Simulation summary

[r²SCAN] S at the Σ9 (221)[1-10] symmetric tilt grain boundary in bcc Mo, most stable interstitial site, one solute atom per 0.89 nm² (remark: this method missed its lab check): segregation energy from a substitutional site in bulk Mo (negative if bound) = -2.64 eV
[PBEsol] interfacial Ru in the Mo(110)/SiO2(0001) coincidence interface (crystalline SiO2, α-quartz structure, O-terminated), 1 solute per 1.19 nm², 17:6 surface unit cell match, twist angle 4.7°, SiO2 strain -0.9% and -4.3% (remark: not checked against measurements; an idealized interface, with no sites tried inside the SiO2; the partner has distorted): segregation energy from a substitutional site in bulk Mo (negative if bound) (most stable site) = -0.86 eV
[r²SCAN] F at the Mo(110)/TiN(111) coincidence interface with N-terminated TiN, solute replacing the most compressed Mo atom, one per 0.98 nm², 14:13 surface-cell coincidence, 0.8° rotation, strain on TiN 0.2% and -2.7% (remark: not checked against measurements; an idealized interface, with no sites tried inside the TiN): segregation energy from a substitutional site in bulk Mo (negative if bound) = -1.76 eV
[r²SCAN] Cu at the coincidence interface of Mo(110) with bcc Ta(110), substituting on the most compressed Mo site, one solute atom per 0.63 nm², matched at 9:8 surface cells, rotated by 19.5°, Ta strained by 1.1% and 1.1% (remark: not checked against measurements; an idealized interface, with no sites tried inside the Ta; an atom of the conductor has entered the other material): segregation energy from a substitutional site in bulk Mo (negative if bound) = 0.21 eV